DFT results

Formula, Symmetry, Theory, Electronic permittivity by r2SCAN, experimental value
Ir3TeBr7, "P3m1, trigonal", r²SCAN, 6.42, -
zabuyelite (lithium carbonate), -, r²SCAN, 2.34, -
SnO2 (tin dioxide), "I4/m, tetragonal", r²SCAN, 3.37, "SnO2 (rutile, P42/mnm): electronic permittivity = 4 (directional average)"
LuOF (lutetium oxyfluoride), "F-43m, cubic", r²SCAN, 3.39, -
K2BaSrAs2, "P-6m2, hexagonal", r²SCAN, 6.93, -
Cs2TlBiF6, Fm-3m, r²SCAN, 2.74, -
RaBa2Br6, I4/mmm, r²SCAN, 3.09, -
Rb2TaOF5, "I4, tetragonal", r²SCAN, 2.12, -
NaMgSb, P4/nmm, r²SCAN, 7.65, -
NaAlTe2, "I-42d, tetragonal", r²SCAN, 5.20, -
Rb2PtI2Cl4, I4/mmm, r²SCAN, 4.56, -
Li2PdTeO6, "R3, rhombohedral", r²SCAN, 4.77, -